[r²SCAN] CaUV₂O₉ in Pmn2₁: V–O nearest-neighbor distance = 1.63 Å, U–O nearest-neighbor distance = 1.81 Å, Ca–O nearest-neighbor distance = 2.35 Å
[r2SCAN+U] NaLiMnO3 in C2/m: Mn–O nearest-neighbor distance = 1.91 Å, Li–O nearest-neighbor distance = 2.03 Å, Na–O nearest-neighbor distance = 2.26 Å
[r2SCAN+rVV10] Y₇RuBr₁₂ in R3̄: Y–Ru nearest-neighbor distance = 2.65 Å, Y–Br nearest-neighbor distance = 2.83 Å
[r²SCAN] ScMg₂Ir₂ in Cmmm: Mg–Ir nearest-neighbor distance = 2.67 Å, Sc–Ir nearest-neighbor distance = 2.76 Å
[r²SCAN] Sr₃TiNb₄O₁₅ in Pc: Nb–O nearest-neighbor distance = 1.84 Å, Ti–O nearest-neighbor distance = 1.85 Å, Sr–O nearest-neighbor distance = 2.57 Å
[r²SCAN] La₂PtZn in Amm2: Pt–Zn nearest-neighbor distance = 2.80 Å, La–Pt nearest-neighbor distance = 3.09 Å, La–Zn nearest-neighbor distance = 3.13 Å
[r²SCAN] AcRh₂O₆ in P3̄1m: Rh–O nearest-neighbor distance = 1.97 Å, Ac–O nearest-neighbor distance = 2.51 Å
[r2SCAN+U] ZnMnO(AsO₄) in Pnma: As–O nearest-neighbor distance = 1.67 Å, Zn–O nearest-neighbor distance = 1.87 Å, Mn–O nearest-neighbor distance = 1.89 Å
[r²SCAN] RhIn3 in Cmcm: Rh–In nearest-neighbor distance = 2.75 Å
[r²SCAN] ordered Zr₀.₅Ti₀.₅Mn in P4/mmm: Ti–Mn nearest-neighbor distance = 2.68 Å, Zr–Mn nearest-neighbor distance = 2.93 Å
[r²SCAN] Ca₄LaGa₅ in P4/mmm: Ca–Ga nearest-neighbor distance = 3.15 Å, La–Ga nearest-neighbor distance = 3.25 Å
[r²SCAN] TiNbCu₄ in Immm: smallest copper–copper separation d_min = 2.45 Å, Ti–Nb nearest-neighbor distance = 2.54 Å
[r²SCAN] Rb₂Tl₂PoO₆ in C2/m: Po–O nearest-neighbor distance = 2.27 Å, Tl–O nearest-neighbor distance = 2.29 Å, Rb–O nearest-neighbor distance = 2.90 Å
[r²SCAN] Zr₆Sb₂As in Amm2: Zr–As nearest-neighbor distance = 2.69 Å, Zr–Sb nearest-neighbor distance = 2.92 Å
[r²SCAN] CaRhPtGa2 in P4/nmm: Rh–Ga nearest-neighbor distance = 2.46 Å, Pt–Ga nearest-neighbor distance = 2.49 Å, Ca–Rh nearest-neighbor distance = 3.19 Å
[r2SCAN+U] UP₂O₇ in Pna2₁: P–O nearest-neighbor distance = 1.49 Å, U–O nearest-neighbor distance = 2.24 Å